Compound  Symmetry  Case  Method  Remark  Result
orthorhombic In2GaP3  Pmm2, no. 25  V_{In}× center (site 1 of 3), 24 atoms/cell  PBEsol  -  calculated E_gap (HOMO-LUMO) 0.000 eV
orthorhombic In4Ga3Sb7  Imm2, no. 44  Ti_{In} center (site 1 of 4), site fraction 1/8  LDA  doubtful: the moment doesn't fit the electron count, so bands are partly filled on this k-mesh  total magnetic moment per cell 0.558 μB; highest spin magnetic moment among all atomic sites 0.414 μB
hexagonal Y2RuIn3  P63/mmc, no. 194  (10-10) surface, t_film = 15.0 Å  r2SCAN+SOC  doubtful: it includes the strain energy of another functional's geometry  E_surf 1.05 J/m2
tetragonal silver thioarsenate (Ag3AsS4)  I-42m, no. 121  (100) surface, t_film = 8.4 Å  PET-OMat-S+D3(BJ) (machine-learned potential)  -  E_surf 0.53 J/m2
KLi2LuSb2  P-3m1  Ti substituting for Lu, 1 in 4  optB88-vdW  doubtful: the moment doesn't fit the electron count, so bands are partly filled on this k-mesh  total magnetic moment per cell 1.115 μB; highest spin magnetic moment among all atomic sites 1.094 μB
MoSiC2  R3m  -  PET-MAD-S 1.6 (machine-learned potential)  without LO-TO splitting  highest Γ-point phonon frequency 768 cm-1
MgIn2As2  -  thin (10-10)-oriented layer, about 10 Å thick, orientation given in the ordered crystal's axes, with thallium in place of the outermost indium  HSE06  -  workfunction 4.58 eV
triclinic AuSbS2  P-1, no. 2  (010) surface, t_film = 11.6 Å  PBEsol  -  calculated band-gap energy 0.91 eV
orthorhombic La2Rh2Au  Cmmm, no. 65  V_{Au}× center, supercell size: 25 atoms, reference: pure elements  AM05  doubtful: it includes the strain energy of another functional's geometry  E_form 1.76 eV
orthorhombic YBO2Se  Cmc21, no. 36  (100) surface, t_film = 8.4 Å  TASK  -  conduction band minimum below the vacuum level 1.29 eV
rhombohedral HgBiAs  R3m, no. 160  -  PBEsol  -  θ_D^el 125.0 K
rhombohedral BiGaSnTe  R3m, no. 160  -  r2SCAN+D3(BJ)  -  cell parameter a 4.296 Å; unit-cell parameter c 25.55 Å
orthorhombic CaVO3  -  -  r2SCAN+SOC  -  electronic density of states near the Fermi level (within about 0.4 eV) 0.369 states/eV per atom
orthorhombic SnSiGe2  Pmc21, no. 26  Si_{Ge}× center (site 2 of 2), supercell size: 32 atoms, reference: pure elements  optPBE-vdW  doubtful: it includes the strain energy of another functional's geometry  E_form 0.08 eV
hexagonal Ca3ZnAl3Sn2  P-62m, no. 189  (10-10) surface, t_film = 18.8 Å  HSE06  -  electronic density of states near the Fermi level (within about 0.2 eV) 0.336 states/eV per atom
orthorhombic Hf3Ti2C5  Immm, no. 71  V_{Hf}× center (site 2 of 2), 30 atoms/cell  MVS  -  electronic density of states near the Fermi level (within about 0.4 eV) 0.258 states/eV per atom
hexagonal Nb4GeC2Sb  P-6m2, no. 187  (11-20) surface, t_film = 4.9 Å  r2SCAN  -  workfunction 4.03 eV
tetragonal Cd2Hg2ZnTe5  I-4m2, no. 119  (100) surface, t_film = 4.5 Å  HSE06  -  calculated band-gap energy 2.20 eV
orthorhombic Ca3MgO4  Pmmm, no. 47  Li_{Mg} center, site fraction 1/4  r2SCAN  -  ΔE_sub 3.35 eV
In3Ga3Al2Sb8  Cm  neutral Ga vacancy (site 1 of 3), 48-atom cell, from the pure elements  r2SCAN  doubtful  E_form 2.24 eV
K2HgGeSe4  I-42m  (100) surface, 4.0 Å film  BLYP  -  conduction band minimum below the vacuum level 2.91 eV
tetragonal La5AgSn2  I4/mmm, no. 139  La_{Sn}× center, supercell size: 32 atoms, reference: pure elements  mBEEF  doubtful: it includes the strain energy of another functional's geometry  E_form 2.36 eV
CaPdMnGe2  I-4m2  (100) surface, 6.2 Å film  r2SCAN+rVV10  -  workfunction 3.90 eV
orthorhombic SnGe  Pmma, no. 51  (001) surface, 6.2 Å film with H-terminated surfaces  HSE06  -  IP 5.32 eV